DFT-LDA predicts that YSc2InN4 [I-4m2] (+1.6% uniaxial strain along [110]) has a computed Eg (direct) of 0.590 eV.

GFN1-xTB (tight binding) predicts that GeSi5 [Pmma] (-2.4% uniaxial strain along [010], other dimensions held) has a computed Eg (direct) of 0.367 eV.

DFT (PBEsol) gives In2GaPAs2 [P-4m2] (+1% biaxial strain in the (001) plane) (remark: doubtful: the gap is so narrow that the bands may be crossed or inverted) a computed Eg (direct) of 0.016 eV.

DFT (PBEsol) predicts that olivine-type lithium magnesium phosphate (fixed LiMnPO4 cell) has a computed Eg (direct) of 5.160 eV.